First-principles data

formula	space group	theory	electron group velocity at the Fermi surface [10⁵ m/s]
ThPaPt2	P21/c	r2SCAN	2.34
Sc5Tl3	P6_3/mcm	r2SCAN	1.43
ScCd7	Cmcm	r2SCAN	5.91
NbNi6Al	P63/mmc	r2SCAN	4.31